Mo(110) surface with a 1/2 ML (2×1) oxygen overlayer in threefold sites, surface Mo atom (bonded to O and 10 Mo, and to C of the adsorbate; 1.1 Å below the adsorbate-free surface's top heavy atom) beside intact adsorbed butanal, surface coverage 0.89 nm⁻² by PBEsol ΔSCF on r2SCAN+rVV10 geometries (remark: its lab check passed, but had no case like this) → Mo 3d5/2 binding energy (referenced to the Fermi level, calibrated to one measured line) 228.10 eV, Mo 3d5/2 core-level shift with respect to the substrate line 0.21 eV